First-principles data

At the r2SCAN ΔSCF on HSE06 geometries level, a Ga atom (bonded to 3 N at 1.88 Å; 2.0 Å from the defect's centre; 3.5 Å into the GaN from the interface at the N face (000-1) of GaN) at interstitial H (charge +1; 5.4 Å into the GaN from the interface at the N face (000-1) of GaN) in a stack of coherent epitaxial film of Al0.25Ga0.75N on the (0001) surface of GaN (remark: atoms' shifts narrowly missed their lab check; one small model of the interface; the alloy is an ordered stand-in) shows a core-level Ga 2p binding-energy shift (relative to the mean line inside the GaN without the defect) of 1.08 eV. According to HSE06-D3(BJ)//r2SCAN+rVV10, the reaction GeH4(g) → GeH3* + H* (dissociative adsorption; GeH3 goes to the Sn atom and H to the Ge atom) at the two atoms of one dimer (bare Ge and bare Sn) on clean Ge(001)-(2×1) surface (lateral cell area of 2.56 nm²) (remark: r2SCAN+rVV10 missed its lab check on barriers; the saddle covers only part of the step) has an activation barrier (from the adsorbed state) of 0.53 eV and a transition-state energy (relative to the separated reactants) of 0.02 eV. At the HSE06 level, an indium vacancy in monoclinic ZnGaInO4 (P2/m, no. 10) (cation-ordered structure, lowest-energy configuration for each charge state) (remark: an unsure charge correction; not checked against measurements) shows a relaxation volume (charge -3, Fermi level at the valence band top) of 1.6 Å³ and a relaxation volume (charge -3, Fermi level at the conduction band bottom) of -9.5 Å³. According to r2SCAN, an H atom (neighbours In at 1.70 Å (which has 4 O), In at 2.28 Å (3 O); nearest O at 2.50 and 2.61 Å) at an O vacancy holding one H (charge -1; as H on metal; the missing O was bonded to 4 In; nearest metals In at 1.9 Å, In at 2.1 Å, In at 2.3 Å, In at 2.6 Å and Zn at 3.1 Å) in amorphous oxide of In and Zn in the atomic ratio 1:1 (remark: such values missed their lab check, which had only other elements; a learned potential made the glass; it may ionize in a larger cell; metals trap two of the electrons, and in HSE06 such forms are almost never as stable as charge +1) has a quadrupole coupling C_Q of ²H of 0.069 MHz and a field-gradient asymmetry η of 0.09. According to r2SCAN-D4//PBE0-D3(BJ), the gas-phase reaction Ru(C4H6)(CO)3 → Ru(CO)3 + butadiene (C4H6: butadiene) (remark: not checked against measurements) has a bond dissociation enthalpy at 298 K of 270.3 kJ/mol. At the HSE06 level, an O vacancy with added H near the interface of amorphous Al2O3 on amorphous InGaZnO4 (1.4 Å into the amorphous Al2O3 from interface 2) (remark: one site in one model) shows a net spin moment (charge state +1) of 0.00 μB, a length of the H atom's shortest bond, to Al (charge state +1) of 1.668 Å and an intrinsic atomic orbital (IAO) charge of the H atom (charge state +1) of -0.27 e. According to rev-vdW-DF2, the SiH3(NiPr2)/CoSi2(111) adsorption system, bare substrate with Si-Co-Si trilayer termination (molecular adsorption, coverage 0.91 nm⁻²) (remark: not checked against measurements; at best metastable, as a reacted form is lower in r2SCAN+rVV10) has an adsorption energy (negative if bound) of -0.63 eV. According to RPBE, a threefold-coordinated Si atom with one dangling bond and three N neighbours, near the interface between Si3N4 and the polar faces of GaN (1.0 Å into the amorphous Si3N4 from interface 2, the N face, (000-1), of GaN against Si3N4, total charge 0, reaction: Si-H + H2O → Si-OH + H2) (remark: one path at one site in one model; not checked against measurements) has a forward barrier of 1.74 eV, a reverse barrier of 1.38 eV and a reaction energy (final less initial state) of 0.36 eV. At the PBEsol (partly with r2SCAN force constants) + T-matrix and Boltzmann transport level, Mg on Ga's site in wurtzite GaN (P63mc) (charge -1, no free-carrier scattering, 1e20 defects/cm³, averaged over directions) (remark: the same calculation in r2SCAN missed its lab check on dopants that give free carriers; the defect's scattering is probably a little low) shows a lattice thermal conductivity at 300 K (with only the defect's force-constant change) of 179 W/(m K). At the LAK level, B interstitial in an amorphous HfO2 stack sandwiched between TiN(001) electrodes, with 5.2 more O atoms per nm² (N = 8.6×10¹³ cm⁻², 2.4 Å from the electrode's outermost plane at interface 1) (remark: one site in one model; includes a wider rearrangement of the stack; not checked against measurements) shows a formation energy at the electrode's Fermi level (against α-rhombohedral B) of -0.91 eV. At the r2SCAN level, N_O in a-In2O3 (in place of an O atom that had three In nearest neighbors at 2.09, 2.10 and 2.17 Å) (remark: a learned potential made the glass; not checked against measurements, and a related check on crystals missed; one site in one model; in a larger cell the conduction band may take its electrons) shows a transition level above valence band (+1/-1) of 0.72 eV. According to PBEsol, monoclinic (P21/c) Hf0.5Zr0.5O2 with Ga on 3.12% of the cation sites and F on 1.56% of the anion sites (stress-free, one quasi-random Zr16Hf15GaO63F cell) (remark: not checked against measurements) has a shortest edge of the pseudocubic cell of 5.114 Å, a middle edge of the pseudocubic cell of 5.179 Å and a longest edge of the pseudocubic cell of 5.296 Å. According to transition-state theory with Eckart tunneling on r2SCAN-D4//ωB97X-D3(BJ), the gas-phase reaction WF6 + Si(OH)(NH2)3 → W(OSi(NH2)3)F5 + HF (second reactant: a molecular model of a silanol on nitride; surface modeled: silicon nitride) (remark: not checked against measurements) has a log10 of the rate constant in cm³ molecule⁻¹ s⁻¹ (100 °C, high-pressure limit) of -20.0, a log10 of the rate constant in cm³ molecule⁻¹ s⁻¹ (200 °C, high-pressure limit) of -19.0, a log10 of the rate constant in cm³ molecule⁻¹ s⁻¹ (300 °C, high-pressure limit) of -18.3 and a log10 of the rate constant in cm³ molecule⁻¹ s⁻¹ (400 °C, high-pressure limit) of -17.8. At the scalar-relativistic r2SCAN level, a neutral Cd atom interacting with a neutral I atom in vacuum (lowest-energy state found, μ > 0 for I(δ+) polarity) shows a dipole moment (0.8 Å apart) of -0.10 D, a dipole moment (0.9 Å apart) of 0.36 D, a dipole moment (1 Å apart) of 0.97 D, a dipole moment (1.1 Å apart) of 1.35 D, a dipole moment (1.2 Å apart) of 1.24 D and a dipole moment (1.3 Å apart) of 1.01 D. According to rev-vdW-DF2, Al(CH3)3 on Al/Ni-terminated NiAl(110) with preadsorbed Cp (3.7 nm⁻²) (lateral cell area: 1.64 nm²) (remark: it may split as it lands) has a Al-C bond length within the adsorbate of 1.98 Å. According to transition-state theory on HSE06-D3(BJ)//r2SCAN+rVV10, MoOCl4 adsorbed on a full inhibitor layer of bis(dimethylamino)dimethylsilane (bound by SiMe2(NMe2)2 + H* → SiC4H12N* + C2H7N; 2.1 per nm²) on amorphous SiO2 surface with an OH density of 4.1 nm⁻² (slab cell with a surface area of 1.45 nm²) (remark: not checked against measurements; one patch of a glass that a learned potential made; the adsorbed precursor is ionized, so this holds only at about one per cell; the slab has a lower form; with estimated vibrations) has a Arrhenius activation energy of molecular desorption (400 °C) of 0.77 eV, a log10 of the rate constant of molecular desorption in s⁻¹ (250 °C) of 9.1, a log10 of the rate constant of molecular desorption in s⁻¹ (400 °C) of 10.8 and a log10 of the rate constant of molecular desorption in s⁻¹ (550 °C) of 11.9. According to ωB97X-D3(BJ), gaseous IrClBr (name: bromochloroiridium) has a Ir-Cl distance of 2.193 Å, a Ir-Br distance of 2.313 Å and a Br-Ir-Cl angle of 180 degrees. At the r2SCAN+rVV10 level, one adsorbed Cu atom at a B-type step (triangular microfacet) of Cu(111) with an alternating Cu–Ge step edge (remark: this method missed its lab check on metal adatoms; the added element's arrangement is assumed) shows an adsorption energy at the step's foot, from the free atom (negative if bound) of -3.734 eV. According to rev-vdW-DF2//r2SCAN+rVV10, the reaction N-H* + MoCl5 → N-MoCl4* + HCl at a full inhibitor layer of acetic acid (bound by AcOH + NH2* → C2H3O2* + NH3; 4.3 per nm²), less one molecule per cell, on amorphous Si3N4, surface groups: 4.3 NH2/nm² + 4.3 NH/nm² (slab cell with a surface area of 1.16 nm²) (remark: not checked against measurements; a higher saddle may lie on the way; from a constrained structure, not a true saddle; its edge-sharing tetrahedra may be unusually reactive; one patch of a glass that a learned potential made; the slab has a lower form) has a transition-state energy (relative to the separated reactants) of -0.65 eV, an activation barrier (from the adsorbed state) of 0.50 eV and a shift of the transition-state energy by the inhibitor (inhibited less uninhibited surface, each at its best site) of 0.19 eV. At the r2SCAN+rVV10 level, a surface Rh atom (bonded to 9 Rh, and to O of the adsorbate; 0.1 Å above the adsorbate-free surface's top heavy atom; one of 3 alike) beside the adsorbed product of the step OH* → O* + H* (earlier: OH is adsorbed alone) on clean Rh(111) (1.01 nm⁻² coverage) (remark: the product may have lower forms) shows a shortest bond length Rh-Rh of 2.65 Å, a longest bond length Rh-Rh of 2.73 Å and a bond length Rh-O (to the adsorbate) of 1.98 Å. At the r2SCAN-D4//ωB97X-D3(BJ) level, the gas-phase ion-pair formation e⁻ + ZrF3Cl → ZrF2Cl⁺ + F⁻ + e⁻ (remark: not checked against measurements) shows a thermochemical threshold energy at 0 K of 11.20 eV. According to r2SCAN, (20-25)[1-210] STGB in hcp Zr (remark: not checked against measurements; r2SCAN puts another bulk phase lower; the work of separation may be too high; may depend on the cell's size) has a work of separation of 3.17 J/m². According to r2SCAN+rVV10, the short-circuited NbN(111)/Pca2_1-Hf0.5Zr0.5O2(001)/NbN(111) heterostructure with each electrode terminated by its N plane (8 cation planes thick, ordered alloy, rock-salt NbN strained to fit the film, abrupt single-domain model, polarization counted from cubic fluorite, planes counted from the interface that the polarization points away from) (remark: not checked against measurements; an electrode reconstructed) has a density of states at the Fermi level in cation plane 7 of 0.0013 per eV per cation and a density of states at the Fermi level in cation plane 8 of 0.029 per eV per cation. At the r2SCAN level, a freestanding (111) thin film (t = 1.08 nm) of cubic RhSi (P213, no. 198) (16 atomic layers thick, inequivalent surfaces, Rh termination on top, cleaved 0.81 Å above the next Si plane) shows a relaxed interlayer spacing (layers 1 and 2 from the top) of 0.655 Å, a relaxed interlayer spacing (layers 2 and 3 from the top) of 0.791 Å and a relaxed interlayer spacing (layers 3 and 4 from the top) of 0.882 Å. According to HSE06, intralayer interstitial O in free-standing monolayer MoTe2 (2H phase) (remark: not checked against measurements) has a binding energy of the free neutral atom to the sheet (positive if bound) of 2.88 eV. At the DD-r2SCAN level, a bromine substitutional on oxygen in m-HfO2 (on O bonded to 3 Hf at 2.08 Å on average, magnetization 0 μB per cell at charge +3 and 1 μB per cell at charge +2) (remark: it has rearranged away from the named sites; one charge is never the lowest (negative U)) shows a mass-weighted displacement ΔQ between the charge states (+3/+2) of 7.19 amu^½ Å and a largest displacement of an atom between the charge states (+3/+2) of 0.58 Å. At the ωB97M-V/SMD//B3LYP-D4 level, the second transition state in the aqueous cleavage of the Si-O bond of SiF2-O in the ring SiF2O(SiH2O)2 (a cluster model of strained SiO2) by F⁻ (3 further explicit waters, etchant at 1 mol/L, associative path; at this point: Si-O forms) shows a Si-O Wiberg bond order (bond to the leaving group) of 0.60, an intrinsic atomic orbital charge on the central Si of 1.98 e, an intrinsic atomic orbital charge on the leaving O of -1.01 e and a Si-O Wiberg bond order (forming bond) of 0.05. At the transition-state theory on rev-vdW-DF2//r2SCAN+rVV10 level, HfI4 adsorbed on a full inhibitor layer of trimethoxy(propyl)silane (bound by Si(nPr)(OMe)3 → SiC6H15O3* + ½ H2; 1.9 per nm²), less one molecule per cell, on bare Ru(0001) (1.57 nm² cell) (remark: not checked against measurements; with estimated vibrations) shows a Arrhenius activation energy of molecular desorption (250 °C) of 4.48 eV, a log10 of the rate constant of molecular desorption in s⁻¹ (150 °C) of -34.9, a log10 of the rate constant of molecular desorption in s⁻¹ (250 °C) of -24.7 and a log10 of the rate constant of molecular desorption in s⁻¹ (350 °C) of -17.8. At the transition-state theory on HSE06-D3(BJ)//r2SCAN+rVV10 level, GeH4 adsorbed on bare (100)-oriented Si surface reconstructed into a p(2×2) pattern of tilted dimers (slab cell with a surface area of 1.18 nm²) (remark: not checked against measurements) shows a Arrhenius activation energy of molecular desorption (250 °C) of 0.52 eV, a log10 of the rate constant of molecular desorption in s⁻¹ (150 °C) of 8.6, a log10 of the rate constant of molecular desorption in s⁻¹ (250 °C) of 9.8, a log10 of the rate constant of molecular desorption in s⁻¹ (350 °C) of 10.6 and a log10 of the rate constant of molecular desorption in s⁻¹ (450 °C) of 11.2. At the PBE0-D3(BJ)/SMD//B3LYP-D4 level, water-induced rupture of the Si–Si bond in the model SiGe cluster Si(GeH3)2(OH)-SiH3 in aqueous medium (adduct-free direct route in pure H₂O, 3 explicit waters in addition to the reactants) (remark: this method missed its lab check; the change with temperature is unreliable) shows a log10 of the Eyring rate per bond in s⁻¹ (80 °C, in pure water) of -3.9 and a log10 of the Eyring rate per bond in s⁻¹ (160 °C, in pure water) of -2.3. According to ωB97X-D3(BJ), gaseous GeMe2(tBu)⁻ (singlet, anion of: (tert-butyl)dimethylgermanium) has a zero-point energy of 5.227 eV. According to r2SCAN, Zn/Zr co-substituted wurtzite AlN with cation-site fractions of 16.7% Zn and 16.7% Zr ((0001) epitaxial film, +1% biaxial strain, alloy modeled by one Al32Zn8Zr8N48 SQS) (remark: not checked against measurements) has a longitudinal sound speed along c at open circuit of 8.25 km/s.